Computed values

| compound | space group | system | method | remark | result | experiment |
|---|---|---|---|---|---|---|
| Mn3Cd3O8 | C2/m | under uniaxial strain of -0.75% in the [010] direction | DFT (PBEsol) | - | maximum local spin moment 3.594 μB; total energy per atom referenced to zero strain 0.258 meV/atom; σ_uniaxial (tensile > 0) -0.736 GPa | - |
| Sr3Mn2P4 | C2/c | - | DFT (PBE) | - | maximum local spin moment 2.390 μB | - |
| Fe4Ta2O9 | P1 | - | DFT (r2SCAN) | - | maximum local spin moment 3.640 μB | - |
| CsVBr3 | P6_3/mmc | ε_biax = +3% in the (10-10) plane | HSE06+D3(BJ) | not the ground state | maximum local spin moment 2.564 μB | unstrained CsVBr3 (CsNiCl3 type, P63/mmc): ordered moment = 1.87 μB (for V, neutron diffraction) |
| LiFeF4 | Cmmm | - | WC | not the ground state | maximum local spin moment 4.128 μB | - |
| H4CuO2Cl2 | C2/m | - | DFT (PBE) | not the ground state | maximum local spin moment 0.665 μB | - |
| Ba2FeSn2O7 | P-42_1m | - | DFT (r2SCAN) | - | maximum local spin moment 3.730 μB | - |
| Rb2Ti3CrO9 | C2/m | - | PBE+U | - | maximum local spin moment 2.110 μB | - |
| CaLaCo3O7 | P2_1 | - | DFT (r2SCAN) | - | maximum local spin moment 2.850 μB | - |
| CuZnO2 | P-4m2 | - | PBE+U | - | maximum local spin moment 0.583 μB | - |
| Hf2TiVO8 | C2/m | -2.4% biaxial strain in the (001) plane | DFT (PBE) | - | maximum local spin moment 0.773 μB | - |
| MgCr2S4 | Fd-3m | - | hybrid DFT (HSE06) | - | maximum local spin moment 3.069 μB | - |